Calculated properties

According to r2SCAN, CdGeIn$_2$N$_4$ (I$\bar{4}$2m) has a shear modulus G of 63 GPa and an elastic modulus of 166 GPa.

At the r²SCAN+rVV10 level, AsInSn (Imm2) shows a shear modulus G of 27 GPa and an elastic modulus of 68 GPa.

At the r2SCAN level, DySbSc (P4/nmm) shows a shear modulus G of 47 GPa and an elastic modulus of 117 GPa.

At the r2SCAN level, La$_{16}$Ni$_8$O$_{33}$ (I$\bar{4}$) shows a shear modulus G of 69 GPa and an elastic modulus of 175 GPa.

According to r2SCAN, O$_3$SeSr (P2$_1$/m) has a shear modulus G of 30 GPa and an elastic modulus of 76 GPa.

At the r2SCAN level, Ba$_4$O$_{11}$Ta$_4$ (P4/mmm) shows a shear modulus G of 93 GPa and an elastic modulus of 236 GPa.

At the r2SCAN level, InPd$_8$ (I4/mmm) shows a shear modulus G of 48 GPa and an elastic modulus of 133 GPa.

According to r2SCAN, Ga$_4$Mn$_5$Zn (P4/mmm) has a shear modulus G of 57 GPa and an elastic modulus of 143 GPa.